Calculated properties

[PW6B95-D3(BJ)//ωB97X-D3(BJ)] encounter complex for gas-phase formation of Mo(N(CH3)2)Br3 and SiH3Br from MoBr4 and SiH3N(CH3)2 by ligand exchange, triplet spin state (remark: not checked against measurements): enthalpy at 298 K relative to the separated reactants = -73.4 kJ/mol
[r²SCAN] Mn replacing Si at the coherent interface between C54-TiSi2(001) and O-terminated α-quartz SiO2(0001), substituting on the most compressed Si site, one solute atom per 0.59 nm², matched at 1:1 surface cells, rotated by 0.1°, SiO2 strained by -2.9% and -3.4%, with a the shortest axis and c the longest (remark: not checked against measurements; an idealized interface, with no sites tried inside the SiO2): segregation energy from a substitutional site in bulk TiSi2 (negative if bound) = -1.58 eV
[r²SCAN] O interstitial near the amorphous ZrO2/amorphous Al2O3 interface, 5.3 Å into the amorphous ZrO2 from interface 1, bonded to 1 O + 2 Zr at charge +2, bonded to 3 Zr at charge -2, Fermi level at the VBM of amorphous ZrO2, against O2 molecules (remark: one site in one model; not checked against measurements): formation energy (charge +1) = -0.12 eV, formation energy (charge 0) = 0.53 eV
[r2SCAN + T-matrix and Boltzmann transport] c-indium(III) oxide, substitutional Mn impurity at the In site, C2-symmetric In site, charge +2, 2 unpaired electrons, free-carrier scattering excluded, 1×10²⁰ defects cm⁻³ (remark: this method missed its lab check on dopants that give free carriers; the defect's scattering is probably a little low; leaves out scattering by the defect's spin or reorientation; sensitive to a small gap between the defect's levels): mean phonon-defect scattering rate from the force-constant change alone (0.5 THz) = 0.029 ns⁻¹, mean phonon-defect scattering rate from the force-constant change alone (1 THz) = 0.47 ns⁻¹, mean phonon-defect scattering rate from the force-constant change alone (1.5 THz) = 2.7 ns⁻¹, mean phonon-defect scattering rate from the force-constant change alone (2 THz) = 11 ns⁻¹, mean phonon-defect scattering rate from the force-constant change alone (3 THz) = 78 ns⁻¹, mean phonon-defect scattering rate from the force-constant change alone (4 THz) = 78 ns⁻¹
[LAK ΔSCF on r2SCAN geometries] a-In–Ga–Zn–O with cation ratio In:Ga:Zn = 3:2:1, Ga atom (neighbours O at 1.83, 1.86 and 1.89 Å; H at 1.63 Å; nearest metal Zn at 3.22 Å; 1.63 Å from the defect) at an O vacancy holding one H (charge -1; as H on metal; the missing O was bonded to 1 In, 1 Ga and 1 Zn; nearest metals Zn at 1.9 Å, Ga at 1.9 Å, In at 2.2 Å, Ga at 3.2 Å and In at 3.7 Å) (remark: not checked against measurements; a learned potential made the glass; metals trap two of the electrons, and in HSE06 such forms are almost never as stable as charge +1; without the cell's charged background, about 0.2 eV higher per unit of positive charge): core-level Ga 2p binding-energy shift (relative to its element's mean in the defect-free film) = 0.22 eV
[PBEsol on r2SCAN geometries] Ag (silver) (Fm-3m, cubic), Li solute (remark: the same calculation in r2SCAN missed its lab check on differences between solutes): equilibrium activation energy of diffusion by vacancies, from its most stable site = 1.68 eV
[PBEsol ΔSCF on r2SCAN+rVV10 geometries] bare Rh(111) surface, N atom (in C2H6N; bonded to 2 C, and to 2 Rh of the surface) of reacted Ta(NMe2)5 (split into C8H24N4Ta (on Rh) and C2H6N (on Rh)), at a coverage of 1.01/nm² (remark: not checked against measurements; other products may be lower): core-level N 1s binding-energy shift (relative to N bonded to 2 C and Ta in gaseous Ta(NMe2)5, a mean over 5 such atoms, after adding the adsorbate-free surface's work function) = 0.92 eV
[r2SCAN-D4//ωB97X-D3(BJ)] the gas-phase protolysis GeCl2(NH2)2 + NH3 → GeCl(NH2)3 + HCl (remark: the same calculation in ωB97M-V missed its lab check on activation energies; the saddle lies below the separated products): activation enthalpy at 298 K (from separated reactants, singlet path) = 7.9 kJ/mol
[r2SCAN+rVV10] 4H-SiC(000-1), with one H on each top C atom, etch step (*Si)CH3 + H(g) → *Si• + CH4(g) (H• breaking the last C-Si back bond, from the C side; once the site has reacted with 2 H2), 0.98 nm² cell (remark: may include the relief of strain in an etched pit; on the hexagonally stacked one of this polytype's two terraces): zero-point correction to the reaction energy (from the separated reactants to the separated products) = 0.15 eV
[optB86b-vdW on r2SCAN geometries] ZrB2 (zirconium diboride) (P6/mmm, hexagonal), vacancy-mediated migration of Na, Zr-site substitutional–vacancy pair, vacancy also on the Zr site (remark: not checked against measurements; may not be converged with the cell's size; a lower, disordered structure isn't counted): solute-vacancy binding energy (positive if they attract) = -0.45 eV
[r2SCAN+rVV10 on rev-vdW-DF2 geometries] pristine (110) face of RuO2, ordered monolayer of the thiol C4H10S (R-SH → RS* + H*, R = butyl, H* on a surface anion), areal density 5.1 nm⁻², 2-molecule supercell (remark: this kind of calculation missed its lab check; r2SCAN+rVV10's magnetism here may be an artefact; such changes were mostly too negative; without spin, though the layer may be magnetic): change in work function on coating = -2.23 eV
[DD-PBE0 on HSE06 geometries] wurtzite aluminum nitride (P63mc, hexagonal), H in an interstitial position paired with a substitutional Zr impurity at the Al site, charge +1, spin 1/2, about Cs symmetry, nucleus: H with 2 Al at 2.01 Å, 4 N at 2.04 to 2.29 Å and 1 Zr at 2.09 Å, part of the defect and with the most spin (remark: this charge is never the stable one): isotropic ¹H hyperfine coupling a = 1027 MHz, axial ¹H hyperfine coupling b (A∥ = a + 2b) = 3.87 MHz, net spin on the atom (in its Voronoi cell) = 0.501 electrons
[r²SCAN] Mn-for-Al substitution at the Σ7 (321)[-111] STGB of CsCl-type RuAl, energetically preferred site, 1.00 nm² of boundary area per solute atom: shortest Mn-Ru distance from the solute = 2.50 Å, shortest Mn-Al distance from the solute = 2.71 Å, Bader charge of the Mn solute = 0.64 e, Hirshfeld magnetic moment of the Mn solute = 3.16 μB, Voronoi volume of the Mn solute = 13.5 Å³
[HSE06] Mg3CdTe4 (P-43m, cubic), substitutional As impurity at the Mg site, ordered alloy (remark: spin-orbit coupling matters here, and is left out; a charge may not be stable; the host's gap may be too narrow): transition level above valence band (-1/-2) = 2.73 eV, transition level below conduction band (-1/-2) = 0.02 eV
[CCSD(T)//ωB97X-D3(BJ)] the gas-phase ion-pair formation e⁻ + MgCp2 → MgCp⁺ + Cp⁻ + e⁻ (remark: not checked against measurements): thermochemical threshold energy at 0 K = 8.29 eV
[RPBE//r2SCAN+rVV10] clean Ge(001)-(2×1) under −3.0% biaxial strain, neutral Te atom on Ge's site, periodic surface cell, 1.20 nm² (remark: r2SCAN+rVV10 missed its lab check; includes a rearrangement of the surface; may include the trapping of the dopant's carrier): segregation energy from the ninth atomic layer to the top atomic layer (negative if favourable) = -3.14 eV, segregation energy from the ninth atomic layer to the fourth atomic layer (under a dimer row) (negative if favourable) = -1.27 eV
[transition-state theory on RPBE//r2SCAN+rVV10] GaN(10-10) terminated by Ga–NH2 and N–H groups (one per surface Ga and N, respectively), reaction NH2* + MeOH → OMe* + NH3 (surface group's replacement), slab area 0.99 nm² per cell (remark: not checked against measurements): log10 of the rate of crossing the barrier in s⁻¹ (from the gas at 1 Torr, per free site, 100 °C) = -14.7, log10 of the rate of crossing the barrier in s⁻¹ (from the gas at 1 Torr, per free site, 200 °C) = -11.4, log10 of the rate of crossing the barrier in s⁻¹ (from the gas at 1 Torr, per free site, 300 °C) = -9.2, log10 of the rate of crossing the barrier in s⁻¹ (from the gas at 1 Torr, per free site, 400 °C) = -7.7
[HSE06] m-zirconium dioxide, substitutional Ni impurity at the Zr site, charge +1, spin 1/2, about C1 symmetry, nucleus: Zr with 7 O at 2.04 to 2.26 Å, 4.23 Å from the atom with the most spin (remark: hardly checked against measurements for such a metal; a lower, rearranged state exists; the isotropic part lacks core polarization): axial ⁹¹Zr hyperfine coupling b (A∥ = a + 2b) = -0.28 MHz
[r²SCAN] InGaZnO4 in a low-density amorphous state at 4.75 g/cm³, O atom (neighbours Ga at 1.90 Å (which has 3 O), In at 2.21 Å (6 O), In at 2.23 Å (5 O), Zn at 2.35 Å (4 O); 2.82 Å from the defect) at an O vacancy holding one H (charge 0; as H on metal; the missing O was bonded to 2 In, 1 Ga and 1 Zn; nearest metals In at 1.9 Å, In at 2.5 Å, Zn at 2.6 Å, Ga at 2.9 Å and Zn at 3.4 Å) (remark: a learned potential made the glass; it may ionize in a larger cell; this form is never the stable one in HSE06): net s spin on the atom (in its PAW sphere) = 0.011 electrons, net p spin on the atom (in its PAW sphere) = 0.056 electrons
[ωB97M-V//ωB97X-D3(BJ)] gas-phase conversion of Ga(C2H5)3 to Ga(C2H5)2Br via protonolysis by HBr with release of C2H6 (remark: this method missed its lab check on activation energies): activation enthalpy at 298 K (from separated reactants, singlet path) = 5.2 kJ/mol
[HSE06 on r2SCAN geometries] a-In–Ga–Zn–O with cation ratio In:Ga:Zn = 2:3:1, O atom (bonded to 1 In and 2 Ga at 1.88 to 2.19 Å), pristine structure from quench run 4 (remark: such values missed their lab check; a learned potential made the glass): quadrupole coupling C_Q of ¹⁷O = 6.35 MHz
[PBEsol] (0001)-oriented β-Si3N4 with 6.0 NH2 and 6.0 NH surface species per nm², band of the rock of NH2 bonded to Hf and Si (mixed with the Si-N stretch of NH2 bonded to Hf and Si; one mode per cell) at the reacting site before the step N-HfCl(NH2)2* + NH3 → N-Hf(NH2)3* + HCl (earlier: HfCl4 binds at N-H and loses Cl as HCl, then NH3 replaces the grafted group's Cl with NH2, releasing HCl (twice)), supercell cross-section 1.5 nm² (remark: such values missed their lab check in r2SCAN+rVV10; less sure, as it couples to atoms that were held): harmonic wavenumber = 820 cm-1
[ωB97M(2) with measured sublimation enthalpies] the reaction Ru(PhEt)(chd)(g) + O3(g) → Ru(s) + PhEt(g) + C6H6(g) + O2(g) + H2O(g), PhEt: ethylbenzene, chd: 1,3-cyclohexadiene (remark: the same calculation in ωB97M-V missed its lab check): reaction enthalpy at 298 K = -4.71 eV
[LAK on r2SCAN geometries] Ga2O3 with an amorphous structure, Ga atom (bonded to 4 O; 2.72 Å from the defect) at an O vacancy (charge +2; the missing O was bonded to 3 Ga; nearest metals Ga at 1.6 Å, Ga at 2.5 Å, Ga at 2.7 Å, Ga at 3.2 Å and Ga at 3.3 Å) (remark: such values missed their lab check; a learned potential made the glass): quadrupole coupling C_Q of ⁷¹Ga = 7.4 MHz